First-principles data

compound & space group & system & theory & result \\
\hline
GaPtZr & P6$_{3}$/mmc & - & DFT-LDA & lowest Γ-point phonon frequency excluding acoustic modes (imaginary reported as negative) 70.65 cm^-1 \\
VCo2Zn & P4/mmm & +1.5% shear strain between [110] and [001] & r2SCAN meta-GGA & average distance from each atom to its closest neighbor 2.422 angstrom; minimum first-shell coordination distance d$_{min}$ of Zn 2.493 angstrom; longest Zn–X distance (X = first-shell neighbor) 2.888 angstrom \\
KSe$_{2}$Y & R3m & - & PET-OMAD-S (machine-learned potential) & cell volume per atom 28.3 Å³/atom \\
Sb3O4I & P4/mmm & - & DFT-LDA & E$_{f}$ -1.37 eV atom⁻¹ \\